Calculated properties

Crystal & Symmetry & Case & Theory & Result \\
\hline
Ir2NiSiTi3Zn2 & Amm2, orthorhombic & - & r2SCAN meta-GGA & density 9.681 g/cm³; mean distance to the nearest neighbour 2.502 Å; lattice constant a 2.960 Å; lattice constant b 12.21 Å; lattice constant c 7.076 Å; mean distance from the Zn site to its 12 nearest neighbours 2.760 Å \\
CdHgTe4Zn2 & Pm, monoclinic & - & DFT (PBEsol) & density 6.393 g/cm³; mean distance to the nearest neighbour 2.671 Å; lattice constant a 6.278 Å; lattice constant b 4.433 Å; lattice constant c 8.904 Å; β of the conventional cell 90.03 ° \\
Al6CoCu3 & P3m1, trigonal & - & r2SCAN meta-GGA & density 4.818 g/cm³; mean distance to the nearest neighbour 2.420 Å; lattice constant a 4.081 Å; lattice constant c 9.830 Å; mean distance from the Co site to its 11 nearest neighbours 2.535 Å \\
BiSc2Se3Y2 & Cmmm, orthorhombic & - & r2SCAN meta-GGA & density 6.168 g/cm³; mean distance to the nearest neighbour 2.823 Å; lattice constant a 8.129 Å; lattice constant b 11.67 Å; lattice constant c 4.050 Å; mean distance from the Se site to its 6 nearest neighbours 2.847 Å \\
Al2Mo5 & R-3m, rhombohedral & - & r2SCAN meta-GGA & density 8.198 g/cm³; mean distance to the nearest neighbour 2.630 Å; lattice constant a 4.445 Å; lattice constant c 18.95 Å; mean distance from the Al site to its 14 nearest neighbours 2.906 Å \\
Ta3PbC & Cmcm & - & r2SCAN meta-GGA & density 14.86 g/cm³; mean distance to the nearest neighbour 2.314 Å; lattice constant a 3.268 Å; lattice constant b 12.64 Å; lattice constant c 8.243 Å; mean distance from the Pb site to its 8 nearest neighbours 3.001 Å \\
Mg4ScAlO7 & P63/mmc & - & r2SCAN meta-GGA & density 3.195 g/cm³; mean distance to the nearest neighbour 1.941 Å; lattice constant a 3.248 Å; lattice constant c 32.00 Å; mean distance from the Mg site to its 4 nearest neighbours 1.965 Å \\
L10 MnPt & - & uniaxial strain ε = +1.5% along [100] & DFT (PBEsol) & density 14.82 g/cm³; mean distance to the nearest neighbour 2.679 Å; shortest distance from Pt to its first shell of neighbours 2.679 Å; longest distance from Pt to its first shell of neighbours 2.783 Å; mean transverse strain -0.356 % \\
C2Cr2N3Ti3 & I4mm, tetragonal & - & r2SCAN meta-GGA & density 5.479 g/cm³; mean distance to the nearest neighbour 2.076 Å; lattice constant a 2.999 Å; lattice constant c 21.14 Å; mean distance from the Ti site to its 6 nearest neighbours 2.122 Å \\
Ir2MnSi & Fm-3m, cubic & - & r2SCAN meta-GGA & density 14.42 g/cm³; mean distance to the nearest neighbour 2.595 Å; lattice constant a 5.994 Å; mean distance from the Ir site to its 8 nearest neighbours 2.595 Å \\
Pt4Sr5 & C2/m, monoclinic & - & r2SCAN meta-GGA & density 7.667 g/cm³; mean distance to the nearest neighbour 2.972 Å; lattice constant a 11.24 Å; lattice constant b 4.188 Å; lattice constant c 11.61 Å; β of the conventional cell 105.1 ° \\
Ba2GaO3Br & P4/nmm & - & r2SCAN meta-GGA & density 5.935 g/cm³; mean distance to the nearest neighbour 2.355 Å; lattice constant a 4.034 Å; lattice constant c 16.24 Å; mean distance from the Ga site to its 5 nearest neighbours 2.014 Å \\
Zn7BeSe7Te & P3m1 & - & HSE06 hybrid DFT & density 5.157 g/cm³; mean distance to the nearest neighbour 2.437 Å; lattice constant a 4.016 Å; lattice constant c 26.44 Å; mean distance from the Be site to its 4 nearest neighbours 2.363 Å \\
Ba2SnZn2 & C2/c, monoclinic & - & r2SCAN meta-GGA & density 5.678 g/cm³; mean distance to the nearest neighbour 2.992 Å; lattice constant a 10.83 Å; lattice constant b 6.519 Å; lattice constant c 8.949 Å; β of the conventional cell 103.9 ° \\
AlGaLi2SSe3 & P1, triclinic & - & HSE06 hybrid DFT & density 3.520 g/cm³; mean distance to the nearest neighbour 2.362 Å; lattice constant a 5.766 Å; lattice constant b 5.825 Å; lattice constant c 6.693 Å; mean distance from the Li site to its 4 nearest neighbours 2.524 Å \\
SiGe & P3m1 & - & HSE06 hybrid DFT & density 3.913 g/cm³; mean distance to the nearest neighbour 2.401 Å; lattice constant a 3.919 Å; lattice constant c 16.07 Å; mean distance from the Ge site to its 4 nearest neighbours 2.403 Å \\